First-principles data

According to hybrid DFT (HSE06), an O vacancy near the SiO$_{2}$/4H-SiC(11$\bar{2}$0) interface (distance to interface 2 = 1.7 Å, in a-SiO$_{2}$, Si coordination number 2) (remark: one site in one model; the defect moves or rebonds away from this site; this method missed its lab check) has an isotropic Si-29 hyperfine coupling of the atom with the most spin (charge state +1) of -567.3 MHz.
According to hybrid DFT (HSE06), a Si dangling bond (backed by three Si, a centre of the Pb family) near the interface of Si(001) surface covered with Si$_{2}$N$_{2}$O (at a depth of 0.9 Å in the Si from interface 1) (remark: one site in one model; this method missed its lab check) has an isotropic Si-29 hyperfine coupling of the atom with the most spin (charge state 0) of -267.2 MHz.
According to hybrid DFT (HSE06), a trivalent silicon defect bonded to three oxygen atoms near the SiO$_{2}$/Si(110) interface in model 2 (a-SiO$_{2}$ side of interface 1, d = 3.5 Å) (remark: one site in one model; this method missed its lab check) has an isotropic Si-29 hyperfine coupling of the atom with the most spin (charge state 0) of -1208.7 MHz.
According to hybrid DFT (HSE06), V_O near the interfaces of a HfO$_{2}$/SiO$_{2}$ bilayer on Si(001) (0.5 Å into the amorphous SiO2 from interface 2, the first interface of SiO2 with HfO2, at a site bonded to 2 Hf + 1 Si) (remark: one site in one model; this method missed its lab check) has an isotropic Si-29 hyperfine coupling of the atom with the most spin (charge state +1) of -636.7 MHz.
At the hybrid DFT (HSE06) level, an O vacancy with added H near the interface of amorphous Al2O3 on amorphous SiO2 (0.6 Å into the amorphous Al2O3 from interface 1) (remark: one site in one model; the passivant doesn't stay bonded at the defect; its depth differs with its charge; this method missed its lab check) shows an isotropic Si-29 hyperfine coupling of the atom with the most spin (charge state +2) of -1066.9 MHz.
At the hybrid DFT (HSE06) level, N-vacancy defect near the interface between Si$_{3}$N$_{4}$ and Si(111) (distance to interface 2 = 2.2 Å, in a-Si$_{3}$N$_{4}$, Si coordination number 3) (remark: one site in one model; this method missed its lab check) shows an isotropic Si-29 hyperfine coupling of the atom with the most spin (charge state 0) of -478.4 MHz.
At the hybrid DFT (HSE06) level, an O vacancy with added H near the Si$_{4}$O$_{5}$N$_{2}$/Si(001) interface (a-Si$_{4}$O$_{5}$N$_{2}$ side of interface 1, d = 0.3 Å) (remark: one site in one model; this method missed its lab check) shows an isotropic Si-29 hyperfine coupling of the atom with the most spin (charge state 0) of -282.7 MHz.
According to hybrid DFT (HSE06), a near-interfacial germanium vacancy in a SiO$_{2}$/Si$_{0.75}$Ge$_{0.25}$ heterostructure ((001) orientation, Si$_{0.75}$Ge$_{0.25}$ strained to match Si) (Si$_{0.75}$Ge$_{0.25}$ side of interface 1, d = 2.1 Å, NN = 1 Ge + 3 Si) (remark: one site in one model; this method missed its lab check) has an isotropic Si-29 hyperfine coupling of the atom with the most spin (charge state +1) of -270.0 MHz.
According to hybrid DFT (HSE06), interstitial O near the interface of SiO2 on Si3N4 (2.9 Å into the amorphous Si3N4 from interface 1, bonded to 2 Si at charge +1, bonded to 2 Si at charge -2) (remark: one site in one model; this method missed its lab check) has an isotropic Si-29 hyperfine coupling of the atom with the most spin (charge state -1) of -177.2 MHz.
According to hybrid DFT (HSE06), a near-interface Si dangling bond with one Ge and two Si back-bonds under HfO$_{2}$/SiO$_{2}$ on Si-strained Si$_{0.75}$Ge$_{0.25}$(001) (0.5 Å into the Si$_{0.75}$Ge$_{0.25}$ from interface 1, its upper (001) face against SiO$_{2}$) (remark: one site in one model; this method missed its lab check) has an isotropic Si-29 hyperfine coupling of the atom with the most spin (charge state 0) of -286.3 MHz.
According to hybrid DFT (HSE06), an N vacancy near the interface of Si$_{3}$N$_{4}$ on the polar faces of Al$_{0.25}$Ga$_{0.75}$N (4.0 Å into amorphous Si$_{3}$N$_{4}$ from interface 2 (N face, (000$\bar{1}$), of Al$_{0.25}$Ga$_{0.75}$N), site bonded to 3 Si) (remark: one site in one model; this method missed its lab check) has an isotropic Si-29 hyperfine coupling of the atom with the most spin (charge state +2) of -866.1 MHz.
At the hybrid DFT (HSE06) level, a Si vacancy close to the interface of a Si$_{0.5}$Ge$_{0.5}$ epilayer pseudomorphically strained to Si(001) (2.0 Å deep on the Si side of interface 1, 4 Si bonds at the site) (remark: one site in one model; this method missed its lab check) shows an isotropic Si-29 hyperfine coupling of the atom with the most spin (charge state -1) of -387.0 MHz.
According to hybrid DFT (HSE06), an O vacancy near the interface of amorphous SiO2 on amorphous InGaZnO4 (1.6 Å into the amorphous SiO2 from interface 1, at a site bonded to 2 Si + 1 Zn) (remark: one site in one model; this method missed its lab check) has an isotropic Si-29 hyperfine coupling of the atom with the most spin (charge state +1) of -305.3 MHz.
According to hybrid DFT (HSE06), V_O near the interface of orthorhombic Hf$_{0.5}$Zr$_{0.5}$O$_{2}$ with its (100) face on amorphous SiO$_{2}$ (distance to interface 1 = 1.9 Å, in a-SiO$_{2}$, Si coordination number 2) (remark: one site in one model; this method missed its lab check) has an isotropic Si-29 hyperfine coupling of the atom with the most spin (charge state +1) of -1243.5 MHz.